{"formula": "CdZnSSe", "sg": "Pmm2", "case": "+3.6% strain along [010], no Poisson relaxation", "xc": "CHGNet 0.3.0 (machine-learned potential)", "strain energy [meV/atom]": 6.819, "stress along the uniaxial loading direction (positive for tension) [GPa]": 2.233}
{"formula": "ScGaN2", "sg": "Cm", "case": "-2.25% biaxial strain in the (001) plane, other dimensions held", "xc": "PET-OMat-S (machine-learned potential)", "strain energy [meV/atom]": 13.73, "avg. in-plane stress (+ = tension) [GPa]": -7.764}
{"formula": "Ge3Sn3N8", "sg": "R-3m", "case": "+2% biaxial strain parallel to (11-20)", "xc": "SevenNet-l3i5 (machine-learned potential)", "strain energy [meV/atom]": 10.90, "avg. in-plane stress (+ = tension) [GPa]": 7.067}
{"formula": "W2SeTe3", "case": "free-standing 2D crystal, +0.75% in-plane uniaxial strain perpendicular to the shortest lattice vector", "xc": "Stillinger-Weber (force field)", "strain energy [meV/atom]": 0.573, "in-plane uniaxial stress (+ tensile, − compressive) [N/m]": 0.689}
{"formula": "In8SeS4Te3", "sg": "Cmm2", "case": "uniaxially strained by +0.75% along [001]", "xc": "GGA-PBEsol", "strain energy [meV/atom]": 0.137, "stress along the uniaxial loading direction (positive for tension) [GPa]": 0.240}
{"formula": "NaLiNb2O6", "sg": "R3", "case": "+1% biaxial strain in the (11-20) plane", "xc": "GGA-PBEsol", "strain energy [meV/atom]": 1.311, "avg. in-plane stress (+ = tension) [GPa]": 2.012}
{"formula": "β-MoSi2", "sg": "P6222", "case": "under biaxial strain of +3% in the (0001) plane, other dimensions fixed", "xc": "GGA-PBE", "strain energy [meV/atom]": 32.35, "avg. in-plane stress (+ = tension) [GPa]": 11.89}
{"formula": "Ti2CGe MAX phase", "sg": "P63/mmc", "case": "+3% uniaxial strain along [0001]", "xc": "GGA-PBEsol", "strain energy [meV/atom]": 8.010, "stress along the uniaxial loading direction (positive for tension) [GPa]": 7.273}
{"formula": "W4SSe7", "sg": "P3m1", "case": "-1% biaxial strain parallel to (0001)", "xc": "PBE+D3(BJ)", "strain energy [meV/atom]": 3.434, "avg. in-plane stress (+ = tension) [GPa]": -2.611}
{"formula": "Cd6TeS3Se2", "sg": "Cm", "case": "+1% biaxial strain in the (001) plane", "xc": "r²SCAN", "strain energy [meV/atom]": 1.097, "avg. in-plane stress (+ = tension) [GPa]": 0.627}
{"formula": "HgS", "sg": "P63mc", "case": "+1.12% [11-20]/[1-100] shear strain", "xc": "Stillinger-Weber (force field)", "strain energy [meV/atom]": 0.248, "shear stress σs [GPa]": 0.302}
{"formula": "Cs3ZnBr5", "sg": "I4/mcm", "case": "-1.5% biaxial strain parallel to (001)", "xc": "GGA-PBEsol", "strain energy [meV/atom]": 0.888, "avg. in-plane stress (+ = tension) [GPa]": -0.227}
{"formula": "wurtzite CuCl", "case": "uniaxially strained by -0.8% along [1-100]", "xc": "PET-OMAD-S+D3(BJ) (machine-learned potential)", "strain energy [meV/atom]": 0.050, "stress along the uniaxial loading direction (positive for tension) [GPa]": -0.107}
{"formula": "1T-SnSe2", "sg": "P-3m1", "case": "+1.2% biaxial strain in the (0001) plane", "xc": "revPBE+D3(BJ)", "strain energy [meV/atom]": 2.398, "avg. in-plane stress (+ = tension) [GPa]": 1.276}
{"formula": "Mn3TeO6", "sg": "R-3", "case": "-1% uniaxial strain along [11-20]", "xc": "MACE-MPA-0 (machine-learned potential)", "strain energy [meV/atom]": 0.549, "stress along the uniaxial loading direction (positive for tension) [GPa]": -1.378}
{"formula": "tetradymite-type Sb2SeTe2", "sg": "R-3m", "case": "-2% biaxial strain parallel to (0001)", "xc": "SevenNet-l3i5+D3(BJ) (machine-learned potential)", "strain energy [meV/atom]": 4.090, "avg. in-plane stress (+ = tension) [GPa]": -1.123}